DFT results

Crystal & Space group & System & Theory & Remark & Result \\
\hline
rhodium nickel silicide (RhNiSi$_{4}$) & R$\bar{3}$m & - & PBEsol & - & elastic constant C33 269.1 GPa; elastic constant C44 44.56 GPa; Poisson's ratio (Hill average) 0.374; longitudinal speed of sound in a polycrystal 6.520 km/s; transverse speed of sound in a polycrystal 2.928 km/s; elastic Debye temperature 408.3 K \\
AgGeSiP$_{3}$ & Cm & - & PBEsol & - & bulk modulus 86 GPa \\
Al2 As3 Ga1 In1 Sb1 & Cm, #8 & - & r2SCAN & - & transverse speed of sound in a polycrystal 2.373 km/s; elastic Debye temperature 286.4 K \\
Ga2MgSeSTe2 & P1 & - & MACE-MPA-0 (machine-learned potential) & - & lowest optical phonon at the zone centre (negative if imaginary) 61.24 cm⁻¹ \\
Sr3ZnAl3Si2 & P-62m & - & MACE-MPA-0 (machine-learned potential) & - & lowest optical phonon at the zone centre (negative if imaginary) 62.90 cm⁻¹ \\
Mg-Sc-Zn-Pt compound MgScZnPt & P4mm & - & r2SCAN & - & energy of formation -0.72 eV per atom \\
GaAl2P3 & I-4m2 & - & PBE0 & - & computed smallest direct gap 3.275 eV \\
Ru-Sn compound RuSn$_{2}$ & I4/mcm & +2% biaxial strain in (110), no Poisson relaxation & HSE06 & without LO-TO splitting & top optical phonon 215 cm⁻¹ \\